Simulation summary

| Compound | Space group | Theory | Result |
|---|---|---|---|
| SnPTe₃ | Pc | r2SCAN+rVV10 shifted to the HSE06 gap | long-wavelength refractive index 3.87; high-frequency dielectric constant ε∞ 15.0; RI at 589 nm 4.77; long-wavelength Δn 0.188; Δn at 589 nm 0.348; photon energy hν at the 1 per micron onset of direct absorption 1.23 eV |
| TaAgO₃ | Pnma | r2SCAN shifted to the HSE06 gap | long-wavelength refractive index 2.30; high-frequency dielectric constant ε∞ 5.28; RI at 589 nm 2.39; long-wavelength Δn 0.004; Δn at 589 nm 0.008; Abbe value 18 |
| Fe₂NiBr₈ | C2/m | r2SCAN+U+rVV10 shifted to the HSE06 gap | long-wavelength refractive index 2.07; high-frequency dielectric constant ε∞ 4.29; RI at 589 nm 2.25; long-wavelength Δn 0.176; Δn at 589 nm 0.269; Abbe value 5.6 |
| Ag2CdSiSe2S2 | C2 | r2SCAN shifted to the HSE06 gap | long-wavelength refractive index 2.48; high-frequency dielectric constant ε∞ 6.15; RI at 589 nm 2.70; long-wavelength Δn 0.057; Δn at 589 nm 0.085; photon energy hν at the 1 per micron onset of direct absorption 1.91 eV |
| PbNpBr6 | R-3 | r2SCAN+rVV10 shifted to the HSE06 gap | long-wavelength refractive index 2.08; high-frequency dielectric constant ε∞ 4.34; RI at 589 nm 2.19; long-wavelength Δn 0.002; Δn at 589 nm 0.011; photon energy hν at the 1 per micron onset of direct absorption 2.71 eV |
| Li4Sc3NpTe8 | R-3m | r2SCAN+rVV10 shifted to the HSE06 gap | long-wavelength refractive index 3.00; high-frequency dielectric constant ε∞ 9.00; RI at 589 nm 2.77; long-wavelength Δn 0.387; Δn at 589 nm 0.414; photon energy hν at the 1 per micron onset of direct absorption 1.16 eV |
| Li2SrSiSe4 | I-42m | r2SCAN shifted to the HSE06 gap | long-wavelength refractive index 2.25; high-frequency dielectric constant ε∞ 5.06; RI at 589 nm 2.35; long-wavelength Δn 0.026; Δn at 589 nm 0.032; Abbe value 17 |
| Co3S4 | C2/m | r2SCAN shifted to the HSE06 gap | long-wavelength refractive index 4.19; high-frequency dielectric constant ε∞ 17.5; RI at 589 nm 5.10; long-wavelength Δn 0.306; Δn at 589 nm 2.300; photon energy hν at the 1 per micron onset of direct absorption 1.32 eV |